- AgMnInTe₃ in Cm, No. 8, (010) slab, top layer AgMnInTe₃, then AgMnInTe₃, from the bulk band edges: r2SCAN+rVV10 ionization potential 5.22 eV
- Mg₂B₂₅ in P-4n2, No. 118, neutral Vac_B defect, 2b site (0, 0, 0.5), under B-rich conditions: DFT (r2SCAN) formation energy before relaxation 3.38 eV, variation of the total magnetic moment -2.8 μ_B
- delafossite YCuO₂ in R-3m, No. 166, Vac_Y defect: r2SCAN with HSE06 band edges (remark: further charges may be stable) ε(2-/3-) − Ev 1.49 eV, Ec − ε(2-/3-) 2.43 eV
- β-Ga2O3 in C2/m, C on O's site next to Fe on Ga's site: hybrid DFT (HSE06) (remark: the host may rearrange around C_O–Fe_Ga(+6); C_O–Fe_Ga(+6) may not be converged; C_O(+5) may not be converged) complex binding energy for C_O (q = +5) + Fe_Ga (q = +1) ⇌ (C_O–Fe_Ga) (q = +6) (energy released on pairing) 2.22 eV
- titanium trialuminide in I4/mmm, No. 139, Al vacancy diffusion, path: the easiest that leads in all three directions: r2SCAN on a learned potential's paths migration energy for three-dimensional diffusion 1.71 eV
- Ba₃TiS₅ in I4/mcm, No. 140, self-trapped hole: r2SCAN+rVV10 (remark: no self-trapped carrier was found) self-trapping energy 0.00 eV
- Al₅C₃N in P6₃mc, No. 186, (21-30) slab, top layer Al₃CN, then Al₄C₄: DFT (r2SCAN) directionally averaged tensile surface stress 0.5 N/m
- HfTeO₅ in C2/c, No. 15, (110) slab, top layer O, then O, O and Hf, from the bulk band edges: DFT (r2SCAN) CBM depth below vacuum 5.02 eV
- polar orthorhombic hafnium(IV) oxide, Br hopping between interstitial positions, singly positive: RPA+ on r2SCAN's orbitals (remark: this method missed its lab check) diffusion barrier along [1 0 0] 1.27 eV
- BeSiP2 in I-42d, (110) surface, ending in BeSiP2 over BeSiP2: DFT (r2SCAN) outward shift δz of outer Be atoms with respect to mid-slab -0.39 Å, outward shift δz of outer Si atoms with respect to mid-slab -0.41 Å
- LaRu₂Si₂ in I4/mmm, No. 139, (101) slab, top layer Si, then Ru: DFT (r2SCAN) directionally averaged tensile surface stress 1.4 N/m
- Ba3In4O9 in R32, (02-27) surface, ending in Ba2In2O4 (out of Ba3In4O7) over O, from the bulk band edges: hybrid DFT (HSE06) CBM depth below vacuum 2.45 eV
- AsSF in P2₁/m, No. 11, N_S defect: r2SCAN+rVV10 with HSE06 band edges (remark: further charges may be stable) N_unpaired (q = 0) 1, N_unpaired (q = -1) 0.00
- CuSc₀.₁Al₀.₉O₂ in R-3m, No. 166, random alloy: hybrid DFT (HSE06) calculated band-gap energy (incl. SOC) 3.51 eV, calculated minimum direct band gap 3.80 eV, calculated band-gap bowing 0.64 eV
- wurtzite AlN in P63mc, Hf on Al's site next to Hf on Al's site: hybrid DFT (HSE06) complex binding energy for Hf_Al (q = +1) + Hf_Al (q = +1) ⇌ (Hf_Al–Hf_Al) (q = +2) (energy released on pairing) -0.56 eV, complex binding energy for Hf_Al (q = 0) + Hf_Al (q = +1) ⇌ (Hf_Al–Hf_Al) (q = +1) (energy released on pairing) 0.78 eV, complex binding energy for Hf_Al (q = 0) + Hf_Al (q = 0) ⇌ (Hf_Al–Hf_Al) (q = 0) (energy released on pairing) 1.31 eV, complex binding energy for Hf_Al (q = -1) + Hf_Al (q = 0) ⇌ (Hf_Al–Hf_Al) (q = -1) (energy released on pairing) 1.72 eV, complex binding energy for Hf_Al (q = -1) + Hf_Al (q = -1) ⇌ (Hf_Al–Hf_Al) (q = -2) (energy released on pairing) 1.63 eV
- ordered Sb₂Se₁.₅S₁.₅ in P2₁/m, No. 11, Vac_Se defect, Wyckoff position 2e at (0.82, 0.25, 0.71): r2SCAN+rVV10 with HSE06 band edges (remark: further charges may be stable) ε(2+/0) − Ev 1.02 eV, Ec − ε(2+/0) 0.51 eV